Computed values

amorphous In-Ga-Zn oxide (In:Ga:Zn = 4:2:3), O atom (bonded to 1 In, 1 Ga and 1 Zn; 3.03 Å from the defect) at interstitial H (charge -1; as a hydroxyl; nearest metals Zn at 2.7 Å, Ga at 2.7 Å, Zn at 2.7 Å, In at 2.8 Å and In at 3.0 Å) by HSE06 on r2SCAN geometries (remark: such values missed their lab check; a learned potential made the glass; metals trap two of the electrons, and in HSE06 such forms are almost never as stable as charge +1; includes a lasting rearrangement of the glass) => nuclear quadrupole coupling constant C_Q of ¹⁷O 5.49 MHz
dissociation of MnH2 into MnH and H in the gas phase by B2GP-PLYP-D3(BJ)//ωB97X-D3(BJ) (remark: not checked against measurements; a ground state's spin is unsure) => BDE at 0 K 2.92 eV